With DFT-HSE06, we obtain for CsAsBr4 (C2/m, #12) a calculated direct gap Eg^dir of 3.45 eV and a calculated band gap with SOC of 3.29 eV.

Calculations on Na4Ge2Te5 (P-1) with DFT-HSE06 yield a calculated direct gap Eg^dir of 1.75 eV and a calculated band gap with SOC of 1.61 eV.

In experiments on BaTiO3 (P4mm), the smallest direct gap is 3.05 eV (tetragonal, single crystal, 298 K, from k^2 extrapolation, optical absorption edge) and the band gap is 3.25 eV. Calculations on tetragonal perovskite barium titanate with DFT-HSE06 yield a calculated direct gap Eg^dir of 3.77 eV and a calculated band gap with SOC of 3.31 eV.

With DFT-HSE06, we obtain for Sr5V3O13 (P63/m, #176) a calculated direct gap Eg^dir of 3.49 eV and a calculated band gap with SOC of 3.48 eV.

Calculations on NaGdF4 (sodium gadolinium fluoride) (P1, #1) with DFT-HSE06 yield a calculated direct gap Eg^dir of 9.53 eV and a calculated band gap with SOC of 9.27 eV.

Calculations on CsPaO3 (Pm-3m) with DFT-r2SCAN yield a calculated direct gap Eg^dir of 3.32 eV.

With DFT-HSE06, we obtain for TlYTe2 (R-3m, #166) a calculated direct gap Eg^dir of 1.91 eV and a calculated band gap with SOC of 0.88 eV.

Calculations on Sn4GeTe4Se (R3m) with DFT-HSE06 yield a calculated direct gap Eg^dir of 0.59 eV and a calculated band gap with SOC of 0.25 eV.

Calculations on SiSe (silicon monoselenide) (Pnma, #62) with DFT-HSE06 yield a calculated direct gap Eg^dir of 0.74 eV and a calculated band gap with SOC of 0.40 eV.

With DFT-HSE06, we obtain for CaY2Te4 (P2/m) a calculated direct gap Eg^dir of 1.22 eV and a calculated band gap with SOC of 0.91 eV.

When ZnAl2Se4 (I-4) is measured, the band gap is 3.5 eV (single crystal, 298 K) and the density is 4.37 g/cm³ (chalcopyrite type). Calculations on defect chalcopyrite zinc aluminum selenide with DFT-HSE06 yield a calculated direct gap Eg^dir of 3.27 eV, a mass density of 4.24 g/cm3 and a formation energy with respect to competing phases of -17 meV atom⁻¹.

Calculations on Bi2TeO6 (Cmce, #64) with DFT-HSE06 yield a calculated direct gap Eg^dir of 2.86 eV.